{"formula": "gallium telluride", "case": "nanosheet, in-plane ε_xx = ε_yy = +6%", "xc": "DFT (r2SCAN)", "IP [eV]": 5.45}
{"formula": "tin dioxide", "sg": "I4/m, no. 87", "case": "[001] axis strained uniaxially by -1.6%", "xc": "vdW-DF-cx", "strain energy [meV per atom]": 2.974, "σ (uniaxial, tension positive) [GPa]": -3.742}
{"formula": "CuAu-I ordered InGaAs2", "sg": "P-4m2", "case": "+1.6% biaxial strain in the (001) plane", "xc": "CHGNet 0.3.0 (machine-learned potential)", "minimum optical phonon frequency ω_min at the Γ point (imaginary modes negative) [1/cm]": 48.96}
{"formula": "Zn2WGeO6", "sg": "R3, no. 146", "xc": "PET-OMAD-S (machine-learned potential)", "K_0 [GPa]": 106}
{"formula": "iron triantimonide skutterudite", "xc": "DFT (PBE)", "magnetization M [μ_B/atom]": 0.24}
{"formula": "Si5C3", "sg": "Pm, no. 6", "case": "[100] axis strained uniaxially by +1%", "xc": "DFT (r2SCAN)", "first-shell Si bond distance (max.) [angstrom]": 2.065, "mean transverse strain ε_trans [%]": -0.172}
{"formula": "W2Mo2Se3Te5", "sg": "P3m1, no. 156", "xc": "DFT-LDA", "calculated band gap [eV]": 0.55}
{"formula": "ScCd3C", "sg": "Pm-3m, no. 221", "xc": "DFT (PBEsol)", "density of electronic states g(E) within roughly 0.2 eV on either side of the Fermi level [states/eV per atom]": 0.437}
{"formula": "Ba2Pd4PSi3", "sg": "P4mm, no. 99", "xc": "PET-OMat-S (machine-learned potential)", "minimum optical phonon frequency ω_min at the Γ point (imaginary modes negative) [1/cm]": 70.70}
{"formula": "Fe2Co3Cu3", "sg": "P4mm, no. 99", "xc": "DFT (r2SCAN)", "magnetization M [μ_B/atom]": 1.40}
{"formula": "Ge2SiC3", "sg": "P3m1, no. 156", "xc": "r2SCAN+rVV10", "calculated band gap [eV]": 0.00}
{"formula": "K2GeBr6", "sg": "P21/c, no. 14", "xc": "DFT (PBE)", "mean atomic volume [Å³/atom]": 33.6}
{"formula": "Ga2NP", "sg": "Cm, no. 8", "xc": "DFT (PBEsol)", "density of electronic states g(E) within roughly 0.4 eV on either side of the Fermi level [states/eV per atom]": 0.021}
{"formula": "HfZr3O8", "sg": "Pmm2, no. 25", "case": "ε_biax = +1% in the (100) plane", "xc": "PET-OMat-S (machine-learned potential)", "strain energy [meV per atom]": 1.808, "average of the two in-plane principal stresses (tension taken as positive) [GPa]": 2.453}
{"formula": "LuY", "sg": "R-3m", "xc": "DFT (PBE)", "calculated band gap [eV]": 0.00}
{"formula": "potassium hexaiodorhenate", "sg": "Fm-3m, no. 225", "xc": "PBE0@PBE", "max. atomic spin moment m_s [μ_B]": 2.175}